Calculated properties

Q: What does PBEsol give for In5As3Sb2 [I-4m2] (-0.8% biaxial strain in the (001) plane)?
A: The mean atomic volume is 30.5 A^3/atom.

Q: What does PBE give for CaMnTe2 [C2/m]?
A: The max. atomic spin moment m<sub>s</sub> is 4.258 μ_B.

Q: What does r2SCAN give for CsInI4 [Cmmm]?
A: The average electron effective mass is 0.41 m₀.

Q: What does GFN1-xTB (tight binding) give for monoclinic GeSi<sub>2</sub>N<sub>4</sub> [P2<sub>1</sub>/m] (ε<sub>biax</sub> = -1% in the (001) plane)?
A: The calculated band gap E<sub>g</sub> is 3.77 eV.